We ran MS0 on ordered Cs0.5Na0.5I (P4/nmm) and found that its conduction-band effective mass is 0.36 m₀.
When CsH2SI (Pmma) is calculated with hybrid DFT (HSE06) (remark: doubtful: it relaxed to a cell whose proportions differ from the given one's by over 8%), the conduction-band effective mass is 0.44 m₀.
We ran PBEsol+D3(BJ) on InGaAlP3 (Pmm2) (remark: doubtful) and found that its conduction-band effective mass is 0.16 m₀.
When RbBaCO3F (P-6m2) is calculated with DFT (LDA), the conduction-band effective mass is 0.56 m₀.
When Li3Lu2ScPt3Si3 (Imm2) is calculated with r2SCAN+SOC (remark: doubtful), the conduction-band effective mass is 0.50 m₀.
We ran DFT-PBEsol on CsMgAgTe2 (I-4m2) and found that its conduction-band effective mass is 0.17 m₀.
When Cd5S4Se (Cm) is calculated with DFT-PBEsol, the conduction-band effective mass is 0.10 m₀.
When LiMg2GaS4 (I-42m) is calculated with AM05, the conduction-band effective mass is 0.31 m₀.